Simulation summary

Within DFT (r2SCAN), TaAs2 [C2/m] is found to have a separation of the closest pair of atoms of 2.429 angstrom.

La3AgO6 [P2/m] was studied in hybrid DFT (HSE06), where its separation of the closest pair of atoms equals 1.988 angstrom.

YbFeGe [C2/m] was studied in DFT (PBEsol), where its separation of the closest pair of atoms equals 2.241 angstrom.

BaPd2SnSb [P21/m] was studied in DFT (r2SCAN), where its separation of the closest pair of atoms equals 2.682 angstrom.

Within DFT (r2SCAN), La4Br5Cl [C2/m] is found to have a separation of the closest pair of atoms of 2.794 angstrom.

Au6In3Sb2 [P2_1/c] was studied in DFT (PBEsol), where its separation of the closest pair of atoms equals 2.733 angstrom.

Within DFT (r2SCAN), Nb2V2C3 [C2/m] is found to have a separation of the closest pair of atoms of 2.016 angstrom.

Ag6Al [C2/m] was studied in DFT (r2SCAN), where its separation of the closest pair of atoms equals 2.826 angstrom.